With r²SCAN, we obtain for the neutral O vacancy (site 5 of 8) in monoclinic Mg3Cd2Zn3O8 in Pm (32-atom simulation cell) an average nearest-neighbor outward relaxation at the defect site of -0.093 angstrom and a maximum atomic displacement in the host lattice of 0.388 angstrom.
With r²SCAN, we obtain for a neutral Al-on-Ga antisite (site 2 of 2) in Ga6AlSb7 in R3 (28-atom cell) an average nearest-neighbor outward relaxation at the defect site of 0.012 angstrom and a maximum atomic displacement in the host lattice of 0.013 angstrom.
With r²SCAN, we obtain for a neutral Al vacancy (site 1 of 4) in Al4PAs3 in R3m (32-atom cell) an average nearest-neighbor outward relaxation at the defect site of 0.074 angstrom.
Calculations on a neutral Cd vacancy (next to 3 S and 1 Se) in Cd4SSe2Te in R3m (32-atom cell) with r²SCAN yield an average nearest-neighbor outward relaxation at the defect site of -0.040 angstrom and a maximum atomic displacement in the host lattice of 0.283 angstrom.
With r²SCAN, we obtain for the neutral S vacancy (4-fold site) in orthorhombic MgTa2S4 in Imm2 (35-atom simulation cell) an average nearest-neighbor outward relaxation at the defect site of -0.029 angstrom and a maximum atomic displacement in the host lattice of 0.083 angstrom.
Calculations on a neutral Rh vacancy in Ir3Rh2 in I4/mmm (25-atom cell) with r²SCAN yield an average nearest-neighbor outward relaxation at the defect site of -0.022 angstrom and a maximum atomic displacement in the host lattice of 0.035 angstrom.
With r²SCAN, we obtain for the neutral Sb vacancy (site 2 of 6) in monoclinic InAl5Sb6 in Pm (24-atom simulation cell) an average nearest-neighbor outward relaxation at the defect site of -0.100 angstrom and a maximum atomic displacement in the host lattice of 0.939 angstrom.
Calculations on the neutral Ir vacancy in tetragonal Ru6IrAg in P4/mmm (32-atom simulation cell) with r²SCAN yield an average nearest-neighbor outward relaxation at the defect site of -0.061 angstrom and a maximum atomic displacement in the host lattice of 0.088 angstrom.